WGeSi (space group I4mm), (110)-oriented surface, slab thickness = 13.8 Å by PBE → E_vac − E_F 4.3 eV
ZrHfN2 (space group P-1), W_Zr center, 1 out of 8 by PET-OMat-S (machine-learned potential) → substitution energy E_sub 3.6 eV
Cs2TlFeF6 (space group Fm-3m), (110) surface, 13.3 Å film by PBE → electron affinity 4.2 eV
boron subphosphide (space group R-3m), (10-11)-oriented surface, slab thickness = 9.5 Å by PBE → surface formation energy 3.2 J/m^2
NiCuTe2 (space group P-3m1) by PET-OMat-S (machine-learned potential) → isotropic shear modulus μ (Hill approximation) 21.81 GPa, Hill Young's modulus E_H 60.22 GPa, elastic stiffness c11 120.6 GPa, elastic stiffness c12 74.66 GPa, elastic stiffness c13 65.01 GPa, elastic stiffness c33 106.9 GPa
Sn5Ge11 (space group Pm) by SevenNet-l3i5 (machine-learned potential) → volume 27 Å3/atom
HfZrTiN3 (space group I4mm), neutral Hf vacancy, 30-atom cell by PBEsol → average DOS within approximately ±0.4 eV of the Fermi level 0.289 states/eV per atom
Si6CGe5 (space group Pmm2), Sb_Si center (site 2 of 4), 1 out of 12 by rSCAN (remark: doubtful: it includes the strain energy of another functional's geometry) → substitution energy E_sub 0.1 eV
PbRb3CsCl6 (space group R-3c) by PET-MAD-S 1.6+D3(BJ) (machine-learned potential) → Debye temperature from elastic constants 152.6 K
nickel, (0001) thin film, thickness ≈ 12 Å, Co substituted for the outermost Ni by PBEsol → E_vac − E_F 5.3 eV
AlSe (space group C2/m) by HSE06 → calculated largest E_g near the Fermi energy 1.991 eV, calculated E_gap (HOMO-LUMO) 1.991 eV
ZnHgS2 (space group R3m), (11-20)-oriented surface, slab thickness = 4.0 Å by PBE+D3(BJ) → electron affinity 4.1 eV
AlV2Re (space group Fm-3m) by PBE → volume 14 Å3/atom
niobium carbide (space group F-43m), (110)-oriented surface, slab thickness = 6.8 Å by PBE → E_vac − E_F 3.9 eV [measured: NbC (Fm-3m): work function 4.02 eV (298 K)]
Ga2Sc2Li (space group P4/mbm), (100)-oriented surface, slab thickness = 6.9 Å by PET-MAD-S 1.6 (machine-learned potential) → surface formation energy 1.5 J/m^2
ZnMg2CdO4 (space group Amm2) by PBEsol → v_t (polycrystal) 2.492 km s⁻¹, Debye temperature from elastic constants 352.2 K
w-BN (space group P63mc), (11-20) surface, 5.1 Å film by HSE06@PBE → electron affinity 2.0 eV [measured: BN (cubic, F-43m): electron affinity -0.3 eV]
aluminum nitride, freestanding sheet by r2SCAN → electron affinity 2.1 eV
CrGeTe2 (space group Pnnm) by PET-OMat-S (machine-learned potential) → formation energy per atom 0.0 eV atom⁻¹
Sn4CoFeMn2La4 (space group I-42m) by MACE-MPA-0 (machine-learned potential) → K_0 52 GPa
PdTeSe (space group P3m1) by PBEsol → average DOS within approximately ±0.4 eV of the Fermi level 0.434 states/eV per atom, ΔH_mix relative to PdTe2 (P-3m1) and PdSe2 (P-3m1) -4.897 meV atom⁻¹
In2Ga2AlP2As3 (space group Cm) by r2SCAN → formation energy per atom -0.5 eV atom⁻¹
Ru2NbTa (space group P4/mmm) by PBEsol → K_0 254 GPa
Si3GeSn2 (space group Imm2), (100)-oriented surface, H-terminated 8.2 Å slab by PBEsol → electron affinity 3.6 eV